DFT results

## C (Fd-3m), pair made of a substitutional aluminum atom and a substitutional aluminum atom (Al_C–Al_C), charge +1, spin 1/2, about Cs symmetry, nucleus: C with 4 C at 1.50 to 1.56 Å, 1.5 Å from the atom with the most spin
DD-PBE0 on HSE06 geometries results
isotropic ¹³C hyperfine coupling a: -10.9 MHz
axial ¹³C hyperfine coupling b (A∥ = a + 2b): 1.75 MHz
net spin on the atom (in its Voronoi cell): 0.004 electrons

## 4H-SiC, pair made of carbon-site nitrogen and silicon-site magnesium (N_C–Mg_Si), 4H polytype, charge 0, spin 1/2, on the hexagonal site of C and the quasi-cubic site of Si, about C1 symmetry, nucleus: C with 4 Si at 1.88 to 1.90 Å, 2.88 Å from the atom with the most spin, the lower in isotropic coupling's size of 2 such
r2SCAN on HSE06 geometries results
remark: in a test radical the isotropic part was over 25% off the all-electron value
isotropic ¹³C hyperfine coupling a: 15.1 MHz
axial ¹³C hyperfine coupling b (A∥ = a + 2b): 6.71 MHz